Computed values

WAgCu (I4mm), (110) surface, 13.5 Å film | PBEsol | surface energy σ: 2.11 J/m^2
(100) tetragonal Ni₃Rh surface (I4/mmm, tetragonal), slab thickness = 7.1 Å | optB86b-vdW (remark: doubtful: it includes the strain energy of another functional's geometry) | surface energy σ: 2.62 J/m^2
LaPtPdIn (R3m), (11-20) surface, 6.9 Å film | r2SCAN | surface energy σ: 1.10 J/m^2
(100) triclinic InAu₄Si surface (P1̄, triclinic), slab thickness = 13.4 Å | HSE06 (remark: doubtful: it includes the strain energy of another functional's geometry) | surface energy σ: 0.57 J/m^2